* cubic Si [#227], [11-2] shear on (111) at fixed hydrostatic p = 4 GPa, other σij relaxed, σ and ε taken with respect to the unsheared state at p: r2SCAN strain enthalpy (at 42% shear strain) 347.3 meV/atom
* TiN [Fm-3m], under a constant hydrostatic pressure of 8 GPa, in tension along [111], other stresses relaxed, stress and strain counted from the hydrostatic state: r2SCAN strain enthalpy (at 1% tensile strain) 1.4 meV/atom, strain enthalpy (at 2.5% tensile strain) 8.6 meV/atom, strain enthalpy (at 5% tensile strain) 33.4 meV/atom, strain enthalpy (at 7.5% tensile strain) 73.5 meV/atom, strain enthalpy (at 10% tensile strain) 128.3 meV/atom, strain enthalpy (at 12.5% tensile strain) 196.8 meV/atom